Simulation summary

Q: What does r2SCAN ΔSCF on r2SCAN+rVV10 geometries give for an F atom (bonded to Xe; accepting an H bond from O) of intact adsorbed XeF2 on amorphous HfO2 surface at a coverage of 6.7 OH per nm² (adsorption density 0.84 nm⁻²) (remark: not checked against measurements; one small patch, and a learned potential made the glass; at best metastable, as a reacted form is lower; less sure, as electrons probably drifted into a level that the hole pulls down)?
A: The core-level F 1s binding-energy shift (relative to F bonded to Xe in gaseous XeF2) is -1.31 eV and the final-state (screening) part of the F 1s shift (relative to F bonded to Xe in gaseous XeF2) is -1.99 eV.

Q: What does HSE06 ΔSCF on r2SCAN+rVV10 geometries give for an F atom (bonded to Al of the surface) of intact adsorbed NF3 on non-crystalline Al2O3 carrying 7.2 fluorine atoms per nm² of surface (adsorption density 0.90 nm⁻²) (remark: not checked against measurements; one small patch, and a learned potential made the glass; the surface is metastable, as it has a lower form; partly dissociated, with a bond stretched by over 18%; at best metastable, as a reacted form is lower; less sure, as electrons probably drifted into a level that the hole pulls down)?
A: The core-level F 1s binding-energy shift (relative to F bonded to N in gaseous NF3) is -2.01 eV.

Task: estimate the HSE06 ΔSCF on r2SCAN+rVV10 geometries result for an F atom (bonded to C; one of 6 alike) of intact adsorbed hexafluoroacetylacetone (enol) on amorphous InGaZnO4 with 6.9 OH per nm² (coverage 0.86 per nm²) (remark: not checked against measurements; one small patch, and a learned potential made the glass; the surface is metastable, as it has a lower form; at best metastable, as a reacted form is lower; a bond of the surface opens).
Answer: core-level F 1s binding-energy shift (relative to F bonded to C in gaseous Hhfac, 1.35 Å from its heavy neighbour) -1.27 eV

Q: What does PBEsol ΔSCF on r2SCAN+rVV10 geometries give for an F atom (bonded to C; one of 6 alike) of intact adsorbed hexafluoroacetylacetone (enol) on clean Si(100)-p(2×2) with buckled dimers (adsorption density 0.85 nm⁻²) (remark: not checked against measurements)?
A: The core-level F 1s binding-energy shift (relative to F bonded to C in gaseous Hhfac, 1.34 Å from its heavy neighbour) is -1.38 eV.

Q: What does PBEsol ΔSCF on r2SCAN+rVV10 geometries give for an F atom (bonded to W; accepting an H bond from O; one of 4 alike) of intact adsorbed WOF4 on α-cristobalite SiO2(101) with 4.9 Q³ silanols/nm² (adsorption density 0.61 nm⁻²) (remark: not checked against measurements)?
A: The core-level F 1s binding-energy shift (relative to F bonded to W in gaseous WOF4) is -1.25 eV.

Q: What does PBEsol ΔSCF on r2SCAN+rVV10 geometries give for an F atom (in C4F4; bonded to C; one of 2 alike) of reacted hexafluorobutadiene (split into C4F4 (on Mo) and 2 × F (on Mo)) on clean Mo(110) surface (adsorption density 0.89 nm⁻²) (remark: not checked against measurements; other products may be lower)?
A: The core-level F 1s binding-energy shift (relative to F bonded to C in gaseous C4F6, 1.31 Å from its heavy neighbour, after adding the adsorbate-free surface's work function) is -3.94 eV.

Task: estimate the PBEsol ΔSCF on r2SCAN+rVV10 geometries result for an F atom (in C4F5; bonded to C; F-C 1.39 Å; one of 3 alike) of reacted hexafluorobutadiene (split into F (on Ru) and C4F5 (on O and Ru)) on Ru(0001) with a quarter monolayer of atomic oxygen adsorbed at hcp hollows in a (2×2) arrangement (adsorption density 0.99 nm⁻²) (remark: not checked against measurements; other products may be lower).
Answer: core-level F 1s binding-energy shift (relative to F bonded to C in gaseous C4F6, 1.35 Å from its heavy neighbour, after adding the adsorbate-free surface's work function) -3.10 eV

Q: What does r2SCAN ΔSCF on r2SCAN+rVV10 geometries give for an F atom (bonded to Zr of the surface) of reacted WF6 (split into F5W (on O and Zr) and F (on Zr)) on pristine monoclinic ZrO2(-111) (adsorption density 0.75 nm⁻²) (remark: not checked against measurements; other products may be lower)?
A: The core-level F 1s binding-energy shift (relative to F bonded to W in gaseous WF6) is -4.87 eV, the initial-state part of the F 1s shift (relative to F bonded to W in gaseous WF6) is -3.42 eV and the final-state (screening) part of the F 1s shift (relative to F bonded to W in gaseous WF6) is -1.45 eV.